When a layer of atomic F on the Mo(100) surface (10.1 F atoms/nm²) is calculated with RPBE on rescaled rev-vdW-DF2 geometries (remark: the same calculation in rev-vdW-DF2 missed its lab check on pure metals), the mean adsorption energy per F atom (F taken from gaseous HF minus ½ H2, negative if exothermic) is -1.30 eV.
We ran HSE06 at r2SCAN's lattice on N on O's site next to Si on La's site in hexagonal La2O3 in P-3m1 (charge 0, at a 4-fold site of O, C1 but nearly Cs symmetry, local vibrational mode: the highest of 5, mainly a stretch of Si-N) (remark: its lab check passed, but had no case like this) and found that its harmonic wavenumber is 878 cm-1.
When the etch step (*N)2SiF2 + HF(g) → (*N)SiF3 + *NH (HF breaking the Si-N back bond; once the site has reacted with 1 HF; the site also has a dative bond to *NH2) on (0001) surface of β-Si₃N₄ with 6.0 NH₂ nm⁻² and 6.0 NH nm⁻² (surface area of 1.50 nm² per cell) is calculated with HSE06-D3(BJ)//r2SCAN+rVV10 (remark: r2SCAN+rVV10 missed its lab check on barriers; a higher saddle may lie on the way), the activation barrier (from the adsorbed state) is 1.29 eV, the transition-state energy (relative to the separated reactants) is 0.46 eV and the reverse barrier is 1.26 eV.
We ran PBE0-D3(BJ)/SMD//B3LYP-D4 on the aqueous cleavage of the Si-N bond of SiCl(OH)2-NHSiH3 (a cluster model of nitride with leftover Cl) by water (helped by NH3) (3 further explicit waters, etchant at 1 mol/L, associative path) (remark: this method missed its lab check; ωB97M-V's Si-N barriers are far below those from measured etch rates) and found that its Gibbs energy barrier at 25 °C (largest rise from the reactants or any minimum reached first) is 58.0 kJ/mol and its log10 of the Eyring rate per bond in s⁻¹ (25 °C, 1 mol/L of etchant) is 2.6.
We ran DD-RSH-CAM on a substitutional palladium impurity at the yttrium site in YAG (yttrium aluminum garnet) (remark: less sure for a partly filled d or f shell; the carriers may be the host's own; a charge may not be stable; the host's gap may be too wide) and found that its transition level above valence band (+2/+1) is 1.54 eV, its transition level below conduction band (+2/+1) is 6.54 eV, its transition level above valence band (-2/-3) is 7.31 eV and its transition level below conduction band (-2/-3) is 0.77 eV.
When Ti diffusion along the coincidence interface between Cu (111) and the Ta-terminated (0001) face of WC-type TaN (commensurate 4:3 interface supercell, rotated 30°, TaN strained -0.6%/-0.6%) is calculated with DFT (r2SCAN) (remark: this method missed its lab check; an idealized interface), the activation energy including any defect formation (along [-101]) is 1.24 eV, the activation energy including any defect formation (along [1-21]) is 1.24 eV, the activation energy in the easiest direction minus the bulk's is -0.63 eV and the activation energy in the easiest direction minus the bulk's, plus the segregation energy is -0.98 eV.
When potassium diffusing by the vacancy mechanism in titanium trialuminide in I4/mmm, tetragonal (substitutional on the Al site, paired with V_Al) is calculated with PBEsol on r2SCAN geometries (remark: the same calculation in r2SCAN missed its lab check), the activation energy of diffusion at a fixed vacancy concentration is 0.79 eV.
When an O atom (neighbours Ga at 1.88 Å (which has 4 O), In at 2.06 Å (5 O), In at 2.30 Å (6 O); 2.24 Å from the defect) at an O vacancy (charge +2; the missing O was bonded to 2 In and 1 Ga; nearest metals Ga at 2.0 Å, In at 2.2 Å, In at 2.5 Å, Ga at 3.3 Å and Zn at 3.6 Å) in amorphous In-Ga-Zn oxide (In:Ga:Zn = 2:1:2) (1 eV broadening, energy scale calibrated to ZnO's measured peak) is calculated with r2SCAN with half a core hole (remark: such values missed their lab check; a learned potential made the glass; includes a lasting rearrangement of the glass), the peak energy of the O K-edge absorption (5th of 6 peaks) is 542.2 eV and the peak energy of the O K-edge absorption (6th of 6 peaks) is 546.5 eV.
We ran ωB97M-V//r2SCAN+rVV10 on the ligand transfer Cl* + H(Me2amd) → Me2amd* + HCl (Me2amd = N,N'-dimethylacetamidinate), which hands Me2amd to a top Ga atom (originally bonded to 3 N and 2 Cl) on (0001) surface of GaN with an Cl : top-Ga ratio of 3 : 4 (surface area of 1.05 nm² per cell) (remark: not checked against measurements; the polar slab has an unscreened field) and found that its reaction energy (from the separated reactants to the separated products, in the surface's lowest form found) is -0.03 eV.
When the gas-phase ligand exchange Pt(acac)2 + SiH(CH3)3 → PtH(acac) + Si(CH3)3(OC(CH3)(CHC(CH3)(O))) (acac: acetylacetonate) is calculated with ωB97X-D3(BJ), the transition-state entropy at 298 K and 1 bar (relative to the separated reactants, singlet path, step 1 of 2) is -143.0 J/(mol K) and the zero-point contribution to the transition-state enthalpy (relative to the separated reactants, singlet path, step 1 of 2) is 0.5 kJ/mol.
We ran hybrid DFT (HSE06) on copper substituting for indium near the interface of amorphous HfO₂ on amorphous In₃GaZn₂O₈ (z = 0.6 Å into a-In₃GaZn₂O₈ (z = 0 at interface 2), bonding neighbors: 6 O) (remark: one site in one model; not converged with the cell's size) and found that its transition level above valence band of amorphous In3GaZn2O8 (0/-1) is 1.14 eV, its transition level below conduction band of amorphous In3GaZn2O8 (0/-1) is 1.12 eV, its transition level above valence band of amorphous HfO2 (0/-1) is 1.13 eV and its transition level below conduction band of amorphous HfO2 (0/-1) is 4.42 eV.
We ran hybrid DFT (HSE06) on an As vacancy near the interface of pseudomorphic Al0.25Ga0.75As on GaAs(001) (0.7 Å into the GaAs from interface 1, at a site bonded to 4 Ga) (remark: one site in one model) and found that its net spin moment (charge state +2) is 1 μB, its shortest distance across the vacancy, Ga-Ga (charge state +2) is 4.25 Å and its largest Hirshfeld spin of one atom, on Ga (charge state +2) is 0.21 μB.